## gas-phase reaction Ag(NEt2) → AgH + EtN=CHMe
ωB97M(2)//PBE0-D3(BJ) results
remark: not checked against measurements
single-step enthalpy barrier at 298 K: 149.0 kJ mol⁻¹

## gaseous AlH3(PMe3), name: trihydrido(trimethylphosphine)aluminium
r2SCAN-D4//ωB97X-D3(BJ) results
remark: not checked against measurements; the ion is at best metastable; a dipole-bound anion wouldn't show in this basis
adiabatic electron affinity for forming the anion as weakly bound fragments: -0.41 eV

## alpha-Al2O3, Si interstitial defect (Si_i), in the lowest form on its migration path
DFT-HSE06 results
remark: depends on the cell's size; a rival form or path lies close; not checked against measurements
lowest principal value of the defect elastic dipole, q = +4, Fermi energy at the valence-band maximum (expansion positive): 6.0 eV
middle principal elastic dipole moment at charge +4, Fermi level at VBM (sign convention: positive expands the crystal): 6.0 eV
most positive principal value of the elastic dipole tensor for charge state +4, Fermi level pinned at the VBM (positive for an expansive defect): 58.4 eV

## amorphous indium gallium zinc oxide with an atomic ratio of In:Ga:Zn = 2:2:1, In atom (with a share of the trapped electrons; neighbours O at 2.13, 2.15, 2.16 and 2.44 Å; nearest metal Ga at 2.69 Å; 3.5 Å from the defect) at interstitial H (charge -1; as a hydroxyl; nearest metals Zn at 2.5 Å, In at 2.6 Å, In at 2.6 Å, Zn at 2.9 Å and Ga at 3.0 Å)
LAK ΔSCF on r2SCAN geometries results
remark: not checked against measurements; a learned potential made the glass; metals trap two of the electrons, and in HSE06 such forms are almost never as stable as charge +1; includes a lasting rearrangement of the glass; without the cell's charged background, about 0.2 eV higher per unit of positive charge
XPS chemical shift ΔE_b of the In 3d level relative to its mean in the defect-free film: -0.44 eV

## F on O's site in amorphous In-Ga oxide (In:Ga = 3:1), at an O site originally bonded to Ga at 1.95 Å, In at 2.14 Å, In at 2.26 Å, In at 2.45 Å
HSE06 (relaxed in HSE06) results
remark: a learned potential made the glass; not checked against measurements; one site in one model; includes a lasting rearrangement of the glass
(-/+) CTL below the CBM: -1.62 eV

## B-Ta2O5, O-site As (As_O), on the 8f site with 2 Ta neighbours at a mean 1.92 Å
DFT-HSE06 results
remark: an unsure finite-size correction; the host's gap is unsure; not checked against measurements
(3+/5+) CTL above the VBM: 2.97 eV
(3+/5+) CTL below the CBM: 1.79 eV

## OH/NiSi(111) with mixed Ni/Si termination
rev-vdW-DF2 results
d(O_ads–Si_surf), shortest: 1.66 Å
O–H bond length in the adsorbate: 0.97 Å

## CuAl2 [I4/mcm, tetragonal], S diffusing interstitially, in the fastest direction, along [001], under 1 bar of S2, as if the solution stayed dilute and no compound formed
r2SCAN + harmonic transition-state theory results
remark: not checked against measurements
base-10 logarithm of the permeability in atoms per meter per second at 100 °C: 2.9
base-10 logarithm of the permeability in atoms per meter per second at 400 °C: 9.4
base-10 logarithm of the permeability in atoms per meter per second at 800 °C: 12.5

## interstitial H in amorphous In-Ga-Zn oxide (In:Ga:Zn = 1:3:2), Fermi level at the conduction band minimum, against ½H2
DD-PBE0 results
remark: a learned potential made the glass; not checked against measurements
standard deviation over samples of the lowest formation energy among all sites, charge +1: 0.17 eV
sample-to-sample spread (1σ) in the formation energy at the most stable site for charge -1, taking only the hydride form for charge -1: 0.14 eV

## vacuum-separated ZrO2 (-101) slab containing 8 cation layers and constructed from the monoclinic structure (space group P21/c), bare
one-shot HSE06 on r2SCAN+rVV10 orbitals and geometries results
remark: not checked against measurements; the k-mesh can miss a band edge
ionisation potential averaged over the two faces: 7.47 eV
electron affinity averaged over both surfaces: 1.92 eV
computed band-gap energy (counting any surface states): 5.55 eV

## hydroxylated α-cristobalite SiO2(101) (single silanols, 4.9 OH/nm²), band of the bend of OH bonded to Si (mixed with the motion of the slab's own bonds; the lower in wavenumber of 2 such; one mode per cell) at the reacting site after the step O-H* + SiH2I2 → O-SiH2I* + HI, 1.6 nm² cell
r2SCAN+rVV10 results
remark: such values missed their lab check in r2SCAN+rVV10; the product may have lower forms; less sure, as it couples to atoms that were held
harmonic vibrational frequency: 840 cm^-1

## gaseous V(OMe)⁻, quartet, anion of: methoxovanadium
ωB97X-D3(BJ) results
distance between the vanadium and oxygen atoms: 1.867 Å

## amorphous indium gallium zinc oxide with an atomic ratio of In:Ga:Zn = 2:3:1, In atom (neighbours O at 2.07, 2.08, 2.11, 2.20, 2.27 and 2.35 Å; nearest metal In at 3.03 Å; 3.05 Å from the defect) at interstitial H (charge +1; as a hydroxyl; nearest metals In at 2.7 Å, In at 2.8 Å, In at 2.9 Å, In at 2.9 Å and In at 3.0 Å)
HSE06 on r2SCAN geometries results
remark: such values missed their lab check, which had only other elements; a learned potential made the glass
¹¹⁵In NQCC (C_Q): 201 MHz
electric-field-gradient (EFG) asymmetry η: 0.37

## W [Im-3m], free-standing 0.46 nm thick (111) film, 5 atomic layers, 300 K, current along [1-21]
PBEsol + non-self-consistent spin-orbit coupling on rescaled r2SCAN geometries results
remark: not checked against measurements; very sensitive to the Fermi level
ballistic conductance normalised to width: 1.32 G₀/nm
Sharvin conductance per unit area: 0.225 ×10¹⁵ S/m²
Sharvin conductance per unit area relative to the bulk value: 0.263
ratio of electrical conductivity to that of the bulk for a common constant relaxation time: 0.0704

## Si(001)-(2×1) surface terminated with hydrogen except at the reaction site, band of the bend of SiH bonded to B and two Si (mixed with the rock of BH2 bonded to Ge and Si; one mode per cell) at the reacting site after the step BH3(g) → BH2* + H* (at the two atoms of one dimer (bare Si and bare Ge)), 2.4 nm² cell
DFT-PBEsol results
remark: not checked against measurements; the product may have lower forms; rough, from few k-points
in-plane IR intensity per cell (x + y): 710 km/mol

## the sublimation 1/2 Ga2(C7H13N2)2(Me)4(s) → GaC9H19N2(g) (C7H13N2 has SMILES CC(C)[N-]C1=NCCC1), molecular crystal, space group P21/c, 2 formula units per primitive cell, hypothetical packing copied from the Al analogue
r2SCAN-D4//rev-vdW-DF2 results
remark: the same calculation in rev-vdW-DF2 missed its lab check on differences between like compounds
ΔE_sub (static, no vibrations): 118.2 kJ mol⁻¹
solid-to-gas enthalpy change at 298 K: 111.3 kJ mol⁻¹

## RuO4* → RuO3* + O* step on ruthenium/silicon-terminated CsCl-type RuSi(110)
optB88-vdW//rev-vdW-DF2 results
remark: the same calculation in rev-vdW-DF2 missed its lab check; the surface itself rearranges; a reactant or product has no intact minimum
activation energy from the adsorbed reactant: 1.06 eV
transition-state energy relative to the gas-phase reactant: -4.19 eV

## NH2/NH-terminated amorphous Si3N4 (4.3 NH2/nm², 4.3 NH/nm²), reaction C2H5S2* + H* → ethanedithiol at a full inhibitor layer of 1,2-ethanedithiol (bound by ethanedithiol + NH2* → C2H5S2* + NH3; 3.4 per nm²), 1.16 nm² cell
transition-state theory on rev-vdW-DF2//r2SCAN+rVV10 results
remark: r2SCAN+rVV10 missed its lab check on layers' densities and losses; a lower path may exist; its edge-sharing tetrahedra may be unusually reactive; one patch of a glass that a learned potential made; the adsorbed product is no minimum; the products lie above the transition state; the reference surface relaxed to a lower form; the slab has a lower form; with estimated vibrations
common logarithm of the net per-site reaction rate in s⁻¹ at 150 °C, competition from other reactions ignored: -20.5
common logarithm of the net per-site reaction rate in s⁻¹ at 250 °C, competition from other reactions ignored: -13.3
common logarithm of the net per-site reaction rate in s⁻¹ at 350 °C, competition from other reactions ignored: -8.4
common logarithm of the net per-site reaction rate in s⁻¹ at 450 °C, competition from other reactions ignored: -4.9

## amorphous InGaZnO4 of low density (5.53 g/cm³), O atom (neighbours Ga at 1.84 Å (which has 4 O), Ga at 1.87 Å (4 O), Zn at 2.00 Å (4 O); 2.7 Å from the defect) at an O vacancy holding one H (charge -1; as H on metal; the missing O was bonded to 1 In, 1 Ga and 1 Zn; nearest metals Zn at 1.8 Å, In at 2.4 Å, Ga at 2.8 Å, In at 2.9 Å and Zn at 3.0 Å)
DFT-r2SCAN results
remark: not checked against measurements; a learned potential made the glass; metals trap two of the electrons, and in HSE06 such forms are almost never as stable as charge +1; includes a lasting rearrangement of the glass; without the cell's charged background, about 0.2 eV higher per unit of positive charge; with the core hole its sign may differ
ΔE_B(O 1s, initial state) with respect to the pristine-film O average: 0.73 eV
change in the atom's initial-state O 1s binding energy on introducing the defect: 0.20 eV

## vacuum-separated HfO2 (011) slab containing 8 cation layers and constructed from the monoclinic structure (space group P21/c), with 1 × (O replaced by NH) on each face per 37 Å² cell
HSE06 on r2SCAN+rVV10 geometries results
remark: not checked against measurements
surface energy γ (mean of both faces, relative to the crystal and free NH3 and H2O at 0 K): 2.01 J/m^2
ΔE vs. bulk m-phase (P21/c) and free NH3 and H2O at 0 K: 585.4 meV per cation
ΔE_rxn of the bare slab with NH3, evolving H2O, per O exchanged for NH (negative if exothermic): 0.938 eV

## Ti2AlC [P63/mmc, hexagonal], vacancy-mediated Mo diffusion, on Al's site, paired with a vacancy of Al
PBEsol on r2SCAN geometries results
remark: not checked against measurements
solute–vacancy binding energy (positive = attractive): 0.13 eV

## cubic InAs [F-43m, cubic], As-site Si (Si_As), charge -1, no free-carrier scattering, 1e20 defects/cm³
PBEsol (partly with r2SCAN force constants) + T-matrix and Boltzmann transport results
remark: the same calculation in r2SCAN missed its lab check on dopants that give free carriers; the defect's scattering is probably a little low; the host's gap nearly or wholly closes in this functional
mode-averaged phonon-defect scattering rate at ν = 0.5 THz: 0.022 ns⁻¹
mode-averaged phonon-defect scattering rate at ν = 1 THz: 0.82 ns⁻¹
mode-averaged phonon-defect scattering rate at ν = 1.5 THz: 21 ns⁻¹
mode-averaged phonon-defect scattering rate at ν = 2 THz: 10 ns⁻¹

## aqueous cleavage of the Zn-O bond of Zn(OH)(H2O)2-OZn(OH)(H2O)2 (a cluster model of an oxide of In, Ga, Zn or Sn, such as IGZO or ITO) by oxalic acid, 3 further explicit waters, etchant at 1 mol/L, a path on which the metal first binds the new group
LC-ωPBE-D3(BJ)/SMD//B3LYP-D4 results
remark: this method missed its lab check; the change with temperature is unreliable; the metal has fewer neighbors than in many solids, so may react far more easily than its film; the metal may hold too few waters; ωB97M-V's barriers on metals are below measured ones; forms with a further bridge, which can be much lower, were left out
log10 of the Eyring rate constant per bond (s⁻¹) at 80 °C and 1 M etchant: 9.5

## gallium zinc oxide (amorphous, 2 Ga per 1 Zn), O atom (bonded to 3 Ga; 2.90 Å from the defect) at an O vacancy holding one H (charge -1; as H on metal; the missing O was bonded to 3 Ga; nearest metals Ga at 1.9 Å, Ga at 1.9 Å, Ga at 2.3 Å, Zn at 3.2 Å and Ga at 3.3 Å)
HSE06 on r2SCAN geometries results
remark: such values missed their lab check; a learned potential made the glass; metals trap two of the electrons, and in HSE06 such forms are almost never as stable as charge +1
¹⁷O quadrupole coupling C_Q (eQV_zz/h): 5.62 MHz

## amorphous In2O3, random O atom, defect-free
LAK with a full core hole on r2SCAN geometries results
remark: such values missed their lab check; a learned potential made the glass
site-averaged O K-edge XANES onset energy (32 sites, 0.25 Mb cross-section criterion, 1 eV broadening, energy scale aligned with the measured ZnO peak): 531.48 eV
min E_onset of the O K edge (32 sites, σ_abs = 0.25 Mb, broadening 1 eV, aligned to exp. ZnO peak): 530.98 eV
oxygen K-edge X-ray absorption threshold, highest of 32 sites, taken where the cross section reaches 0.25 Mb with 1 eV broadening and calibration against the measured peak of ZnO: 531.94 eV
1σ spread in the O K-edge onset energy across 32 sites: 0.29 eV
O K-edge XAS leading-edge position at a cross section of 0.25 Mb, averaged across the 13 absorbing atoms each bonded to 3 In, with 1 eV broadening and energies calibrated to the measured ZnO peak: 531.24 eV
O K-edge XAS leading-edge position at a cross section of 0.25 Mb, averaged across the 19 absorbing atoms each bonded to 4 In, with 1 eV broadening and energies calibrated to the measured ZnO peak: 531.64 eV

## subsurface interstitial F under the Al/Ir-terminated IrAl(110) surface, the most weakly bound atom of an adsorbed layer of 9.8 F atoms/nm² (5 per cell), with the others left on the surface, most stable site 2.15 to 4.3 Å deep
BEEF-vdW on rescaled rev-vdW-DF2 geometries results
remark: the same calculation in rev-vdW-DF2 missed its lab check on pure metals; the layer reconstructs the surface, and other reconstructions may be lower; a whole plane shifted sideways, so it may depend on the slab's size; metastable, as a structure with a displaced host atom lies over 1 eV lower
energy with respect to surface-adsorbed F: 4.83 eV

## H-terminated Ge(001)-(2×1) except at the reaction site, reaction AsH3(g) → AsH2* + H* (dissociative adsorption) at the two atoms of one dimer (bare Ge and bare Ge), 2.56 nm² cell
r2SCAN+rVV10 results
remark: not checked against measurements
ΔE_ads before reaction (negative if bound): -0.74 eV
reaction energy from separated reactants to product: -1.92 eV

## wurtzite GaN [P63mc, hexagonal], N-site As (As_N), net spin 1 μB at charge +1 and 0 μB at charge 0
DFT-r2SCAN results
remark: from an extrapolated curve; such barriers missed their lab check, and real ones can be far lower
hole capture barrier from Marcus theory (initial charge state 0): 0.05 eV

## surface step CH3C(C)C(CH3)CO* + O* → CH2C(C)C(CH3)CO* + OH* on the (10-15) face of ruthenium
optB88-vdW//rev-vdW-DF2 results
remark: not checked against measurements
reaction energy with each species adsorbed separately: -0.13 eV

## amorphous indium gallium zinc oxide with an atomic ratio of In:Ga:Zn = 4:2:3, O atom (bonded to 1 In, 1 Ga and 1 Zn at 1.79 to 2.03 Å), defect-free, quenched sample 4
DFT-r2SCAN results
remark: such values missed their lab check; a learned potential made the glass
¹⁷O quadrupole coupling C_Q (eQV_zz/h): 3.56 MHz
electric-field-gradient (EFG) asymmetry η: 0.19

## SiClCH3* → CH3* + SiCl* on the Si-terminated ZrSi2(021) surface (c < a < b)
rev-vdW-DF2 results
remark: this method missed its lab check
activation energy from the adsorbed reactant: 1.35 eV

## S on O's site near the interface of amorphous Al2O3 on monolayer MoS2, 1.0 Å into the amorphous Al2O3 from interface 1, at a site bonded to 3 Al, Fermi level at the VBM of monolayer MoS2, against orthorhombic S8 and O2 molecules
HSE06+D3(BJ) results
remark: one site in one model; not checked against measurements
formation energy of the 0 charge state: 2.80 eV